When Lu on Hf's site next to W on Hf's site in monoclinic HfO2 in P21/c (in its lowest form at each charge) is calculated with HSE06 (remark: the supercell may bias an open shell's anisotropy; not checked against measurements), the ΔE$_{f}$ (q = -1, E$_{F}$ = E$_{VBM}$) at a hydrostatic volume change ΔV/V$_{0}$ = -1.5% is 61 meV, the ΔE$_{f}$ (q = -1, E$_{F}$ = E$_{VBM}$) at a hydrostatic volume change ΔV/V$_{0}$ = +1.5% is -42 meV, the E$_{form}$(ε$_{biax}$ = -2%) − E$_{form}$(ε$_{biax}$ = 0), (001) plane, q = -1, E$_{F}$ = E$_{V}$ is 174 meV, the E$_{form}$(ε$_{biax}$ = +2%) − E$_{form}$(ε$_{biax}$ = 0), (001) plane, q = -1, E$_{F}$ = E$_{V}$ is -147 meV, the ΔE$_{f}$ (q = -1, E$_{F}$ = E$_{VBM}$) at -1% strain under uniaxial stress along [100] is 60 meV and the ΔE$_{f}$ (q = -1, E$_{F}$ = E$_{VBM}$) at +1% strain under uniaxial stress along [100] is -59 meV.